First-principles data

the gas-phase reaction WF3Cl3 → WF3Cl2 + Cl was studied in PBE0-D3(BJ), where its interatomic distance from tungsten to the chlorine atom of the leaving ligand in the reactant equals 2.273 Å, its total Wiberg-Mayer bond index to the leaving ligand equals 0.94, its relaxed force constant of the bond that breaks equals 255 N/m, its Bader charge of the leaving ligand in the reactant equals -0.43 e and its non-ZPE-corrected dissociation energy to fragments in their unrelaxed geometries equals 357 kJ/mol. Within PBE0-D3(BJ), the gas-phase reaction WFCl5 → WFCl4 + Cl is found to have an interatomic distance from tungsten to the chlorine atom of the leaving ligand in the reactant of 2.280 Å, a total Wiberg-Mayer bond index to the leaving ligand of 0.94, a relaxed force constant of the bond that breaks of 235 N/m, a Bader charge of the leaving ligand in the reactant of -0.43 e and a non-ZPE-corrected dissociation energy to fragments in their unrelaxed geometries of 327 kJ/mol.